{"formula": "barium magnesium bismuth hydride (BaMgBiH)", "sg": "P3m1", "case": "(112̄0) face, 12.0 Å film", "xc": "HISS", "valence band maximum below the vacuum level [eV]": 4.59}
{"formula": "cadmium telluride (CdTe)", "sg": "Pmmn", "case": "(100) face, 11.5 Å film", "xc": "DFT (r2SCAN)", "valence band maximum below the vacuum level [eV]": 5.69, "observed": "CdTe (phase not stated): ionisation energy 5.78 eV (p-type, quoted as hole affinity)"}
{"formula": "(001)-oriented AgSbS₂ surface", "sg": "P2/c", "case": "16.2 Å film", "xc": "hybrid DFT (HSE06)", "valence band maximum below the vacuum level [eV]": 5.35}
{"formula": "titanium vanadium oxide (TiVO₄)", "sg": "P2₁/m", "case": "(010) face, 3.7 Å film", "xc": "HISS", "valence band maximum below the vacuum level [eV]": 7.62}
{"formula": "(010)-oriented Ga₃AlN₂As₂ surface", "sg": "Cm", "case": "3.5 Å film", "xc": "r²SCAN+SOC", "valence band maximum below the vacuum level [eV]": 5.58}
{"formula": "aluminum oxide (Al₂O₃)", "sg": "P2₁/c", "case": "(010) face, 12.0 Å film", "xc": "DFT (r2SCAN)", "valence band maximum below the vacuum level [eV]": 7.59}
{"formula": "CsCl2", "sg": "I4/mmm", "case": "(100) surface, 9.4 Å film", "xc": "DFT (LDA)", "valence band maximum below the vacuum level [eV]": 5.75}
{"formula": "silver tin telluride (Ag₂SnTe₃)", "sg": "Cmc2₁", "case": "(100) face, 13.5 Å film", "xc": "DFT (r2SCAN)", "valence band maximum below the vacuum level [eV]": 4.99}
{"formula": "indium aluminum chloride (InAlCl₆)", "sg": "C2", "case": "2D slab, 4 layers", "xc": "PBEsol+D3", "valence band maximum below the vacuum level [eV]": 7.67}
{"formula": "(100)-oriented HfGeSe surface", "sg": "P4/nmm", "case": "7.4 Å film", "xc": "HSEsol+SOC", "valence band maximum below the vacuum level [eV]": 4.66}
{"formula": "magnesium cadmium mercury telluride (MgCd₃HgTe₅)", "sg": "Cm", "case": "(010) face, 6.9 Å film", "xc": "DFT-PBEsol", "valence band maximum below the vacuum level [eV]": 5.26}
{"formula": "cesium sodium cadmium antimonide (CsNaCd₂Sb₂)", "sg": "P3̄m1", "case": "(112̄0) face, 9.7 Å film", "xc": "DFT (LDA)", "valence band maximum below the vacuum level [eV]": 3.69}
{"formula": "barium magnesium bismuth fluoride (BaMgBiF)", "sg": "P4/nmm", "case": "(100) face, 9.3 Å film", "xc": "hybrid DFT (HSE06)", "valence band maximum below the vacuum level [eV]": 3.43}
{"formula": "strontium calcium copper phosphide (SrCaCu₂P₂)", "sg": "P3̄m1", "case": "(112̄0) face, 8.0 Å film", "xc": "HISS", "remark": "doubtful: this k-mesh is coarse for a metal", "valence band maximum below the vacuum level [eV]": 3.86}
{"formula": "(110)-oriented Mg₂NF surface", "sg": "I4₁/amd", "case": "7.4 Å film", "xc": "DFT (r2SCAN)", "valence band maximum below the vacuum level [eV]": 4.26}
{"formula": "Ca2SiS4", "sg": "Fddd", "case": "(001) surface, 11.2 Å film", "xc": "r²SCAN+D3(BJ)-ATM", "valence band maximum below the vacuum level [eV]": 6.30}